Calculated properties

Calculations on an interstitial H atom (H_i) in c-Si (charge 0, spin 1/2, about D3d symmetry, nucleus: Si with 4 Si at 2.36 Å, 6.68 Å from the atom with the most spin, mean of 6 alike) with PBEsol on HSE06 geometries (remark: this charge is never the stable one; probably depends on the cell's size) yield a N↑ − N↓ in the atom's Voronoi cell of 0.002 electrons. With DD-PBE0 on HSE06 geometries, we obtain for Mg on Hf's site in monoclinic HfO2 (space group P21/c) (charge -1, spin 1/2, about C1 symmetry, nucleus: Hf with 7 O at 2.03 to 2.22 Å, 2.16 Å from the atom with the most spin) (remark: this charge is never the stable one) a N↑ − N↓ in the atom's Voronoi cell of -0.012 electrons. With r²SCAN on HSE06 geometries, we obtain for Cl on C's site in 4H-SiC (space group P63mc) (4H polytype, charge +2, spin 1/2, on the hexagonal site of C, about Cs symmetry, nucleus: C with 4 Si at 1.88 to 1.89 Å, 4.38 Å from the atom with the most spin, mean of 3 alike) a N↑ − N↓ in the atom's Voronoi cell of 0.014 electrons.